Simulation summary

The (Nb_{Sn} + Al_{Sn}) complex in rutile SnO2 (space group P42/mnm) (charge +1, spin 1/2, about Cs symmetry, nucleus: Sn with 6 O at 2.05 to 2.10 Å, 4.63 Å from the atom with the most spin, mean of 2 alike) was studied in DD-PBE0 on HSE06 geometries (remark: the isotropic part lacks core polarization), where its a_iso(¹¹⁹Sn) equals 28.4 MHz and its anisotropic ¹¹⁹Sn hyperfine coupling constant b (A∥ = a + 2b) equals -1.59 MHz.